Crystal, Case, Theory, Remark, Result
surface reaction N₂H₄(ads) → 2 NH₂(ads) on Ir(111) with 1.9 preadsorbed acetylacetonate ligands per nm², "1.61 nm² cell, acac: acetylacetonate", r2SCAN+rVV10//rev-vdW-DF2, not checked against measurements, energy of reaction with all species adsorbed separately -1.07 eV
bond scission of adsorbed CF₃CO that gives CF₂CO* and F* on rhodium (100), -, RPBE//rev-vdW-DF2, not checked against measurements, energy of reaction with all species adsorbed separately 0.16 eV
the reaction AlCl3* → AlCl2* + Cl* on Al/Cu-terminated θ-CuAl2(101), -, optB88-vdW//rev-vdW-DF2, this method puts whole depositions too far uphill, energy of reaction with all species adsorbed separately 0.06 eV
reaction Al(N(CH3)2)2(Me-amd)* → Al(N(CH3)2)(Me-amd)* + N(CH3)2* on Al/Cu-terminated η2-CuAl(001) (axes b < c < a), "Me-amd: N,N'-dimethylacetamidinate", r2SCAN+rVV10//rev-vdW-DF2, this method puts whole depositions too far uphill, energy of reaction with all species adsorbed separately 0.31 eV
CH₃CH₂I* → C₂H₅* + I* on Ru(0001) precovered with 4.9 I/nm², 1.02 nm² surface supercell, optB88-vdW//rev-vdW-DF2, not checked against measurements, energy of reaction with all species adsorbed separately -0.59 eV
otherwise H-covered Ge(001)-2×1, "reaction PH2* + H* → PH* + H2(g) (elimination from an adsorbed fragment; the group's H leaves with the other site's H) at the two atoms of one dimer (Ge-PH2 and Ge-H), 2.56 nm² cell", rev-vdW-DF2//r2SCAN+rVV10, not checked against measurements; the path's product lies well above the lowest, "reaction energy with products at infinite separation 1.88 eV; reaction energy ΔE before by-product desorption, products adsorbed 1.82 eV; energy of desorption of the gaseous product 0.05 eV"
reaction Al(Me-amd)(CH3)* → Al(Me-amd)* + CH3* on Al-terminated Ni2Al3(10-11), "Me-amd: N,N'-dimethylacetamidinate", RPBE//rev-vdW-DF2, this method puts whole depositions too far uphill, energy of reaction with all species adsorbed separately 0.46 eV